Sc2SiS (space group R-3m) by PBEsol => elastic modulus C13 69.81 GPa, elastic modulus C33 153.8 GPa, elastic modulus C44 80.73 GPa, Poisson's ratio (Hill) 0.316, polycrystalline longitudinal elastic wave velocity v_l 6.445 km s⁻¹, aggregate shear-wave velocity V_S 3.344 km s⁻¹
BaCuZnGa (space group R3m) by PBEsol => elastic modulus C13 19.21 GPa, elastic modulus C33 77.94 GPa, elastic modulus C44 10.85 GPa, Poisson's ratio (Hill) 0.301, polycrystalline longitudinal elastic wave velocity v_l 3.636 km s⁻¹, aggregate shear-wave velocity V_S 1.939 km s⁻¹
Pt2Ge (space group I4/mmm) by PBEsol => elastic modulus C13 172.5 GPa, elastic modulus C33 221.1 GPa, elastic modulus C44 57.25 GPa, Poisson's ratio (Hill) 0.376, polycrystalline longitudinal elastic wave velocity v_l 4.213 km s⁻¹, aggregate shear-wave velocity V_S 1.875 km s⁻¹
Al7PAs5Sb (space group R3m) by PBEsol => elastic modulus C13 37.25 GPa, elastic modulus C33 138.4 GPa, elastic modulus C44 33.38 GPa, Poisson's ratio (Hill) 0.270, empirically predicted hardness H_V 5.776 GPa, polycrystalline longitudinal elastic wave velocity v_l 5.771 km s⁻¹
Cd4HgSeTe4 (space group I-4m2) by HISS => elastic modulus C13 38.73 GPa, elastic modulus C33 57.93 GPa, elastic modulus C44 23.05 GPa, Poisson's ratio (Hill) 0.338, polycrystalline longitudinal elastic wave velocity v_l 3.312 km s⁻¹, aggregate shear-wave velocity V_S 1.639 km s⁻¹
TaZnAl2 (space group P4/mmm) by PBEsol => elastic modulus C13 87.95 GPa, elastic modulus C33 229.8 GPa, elastic modulus C44 87.35 GPa, direction-averaged ω_p 6.108 eV, unscreened plasma energy in the basal plane 6.047 eV, ħω_p,c 6.227 eV
Ti3PtCo2 (space group P4/mmm) by PBEsol => elastic modulus C13 164.3 GPa, elastic modulus C33 290.3 GPa, elastic modulus C44 65.66 GPa, maximum spin magnetic moment on a single atom 0.460 Bohr magnetons, Poisson's ratio (Hill) 0.362, polycrystalline longitudinal elastic wave velocity v_l 5.411 km s⁻¹
KNaAg2Te2 (space group P-3m1) by PBEsol => elastic modulus C13 15.60 GPa, elastic modulus C33 18.88 GPa, elastic modulus C44 11.63 GPa, Poisson's ratio (Hill) 0.270, polycrystalline longitudinal elastic wave velocity v_l 2.970 km s⁻¹, aggregate shear-wave velocity V_S 1.668 km s⁻¹
BaCa2Sb2 (space group P-3m1) by r2SCAN => elastic modulus C13 20.76 GPa, elastic modulus C33 43.82 GPa, elastic modulus C44 24.62 GPa, Poisson's ratio (Hill) 0.257, polycrystalline longitudinal elastic wave velocity v_l 3.807 km s⁻¹, aggregate shear-wave velocity V_S 2.178 km s⁻¹
BeZn3S3Se (space group R3m) by PBEsol => elastic modulus C13 45.35 GPa, elastic modulus C33 147.8 GPa, elastic modulus C44 33.76 GPa, Poisson's ratio (Hill) 0.291, polycrystalline longitudinal elastic wave velocity v_l 5.528 km s⁻¹, aggregate shear-wave velocity V_S 2.999 km s⁻¹
InGa3AlP5 (space group R3m) by PBEsol => elastic modulus C13 41.37 GPa, elastic modulus C33 163.4 GPa, elastic modulus C44 40.09 GPa, Poisson's ratio (Hill) 0.261, empirically predicted hardness H_V 6.899 GPa, polycrystalline longitudinal elastic wave velocity v_l 5.972 km s⁻¹
Ag2AlBS4 (space group I-4) by PBEsol => elastic modulus C13 75.41 GPa, elastic modulus C33 106.8 GPa, elastic modulus C44 23.16 GPa, Poisson's ratio (Hill) 0.375, polycrystalline longitudinal elastic wave velocity v_l 5.236 km s⁻¹, aggregate shear-wave velocity V_S 2.339 km s⁻¹